Simulation summary

Gd3Si2S8Br [C2/c] was studied in r2SCAN meta-GGA, where its total magnetic moment per atom equals 0.00 μB/atom.

Cu₄CrS₄ [I4̄2m, tetragonal] was studied in r2SCAN meta-GGA, where its n(Cu 3d) per atom summed over filled states equals 9.7, its band center ε_3d − E_F of occupied Cu states equals -2.65 eV, its n(Cr 3d) per atom summed over filled states equals 5.0, its band center ε_3d − E_F of occupied Cr states equals -2.87 eV, its n(S 3p) per atom summed over filled states equals 4.8 and its band center ε_3p − E_F of occupied S states equals -4.61 eV.

Within r2SCAN meta-GGA, YTiCo₂ [P4/mmm, tetragonal] is found to have a density of states at the Fermi level of 0.46 per eV per atom.

PbGa2HfCl8 [P2/m] was studied in r2SCAN+rVV10, where its E_f equals -1.49 eV/atom.

Pd3Au4Zn2 [C2/m] was studied in r2SCAN meta-GGA, where its ω_p equals 5.72 eV, its rms Fermi velocity ⟨v_F²⟩^(1/2) equals 8.28 ×10⁵ m/s, its electrical resistivity times electron MFP equals 12.9 ×10⁻¹⁶ Ω m², its minimum unscreened plasma frequency equals 4.85 eV, its plasma frequency along the direction where it is highest equals 6.61 eV and its ρ_0λ along the best axis equals 9.44 ×10⁻¹⁶ Ω m².

Within r2SCAN meta-GGA, Li2Mg8Ni [C2/m] is found to have an imaginary dielectric function ε_2 (interband only) at 0.5 eV of 55, an imaginary dielectric function ε_2 (interband only) at 0.75 eV of 27, an imaginary dielectric function ε_2 (interband only) at 1 eV of 20, an imaginary dielectric function ε_2 (interband only) at 1.25 eV of 28, an imaginary dielectric function ε_2 (interband only) at 1.5 eV of 43 and an imaginary dielectric function ε_2 (interband only) at 2 eV of 23.

Within r2SCAN+U, K₅PuO₅ [C2/c, monoclinic] is found to have a calculated direct gap E_g^dir of 1.55 eV and a calculated energy gap including spin-orbit interaction of 1.41 eV.

Within r2SCAN meta-GGA, BaSrPdPt [Amm2] is found to have an avg. Bader charge (Ba) of 1.15 e, an avg. Bader charge (Sr) of 1.34 e, an avg. Bader charge (Pd) of -1.07 e and an avg. Bader charge (Pt) of -1.43 e.